Calculated properties

GGA-PBEsol run on YLa4Mg5 (101) (P4/mmm, #123), 11.4 Å thick film finished: electron work function = 3.01 eV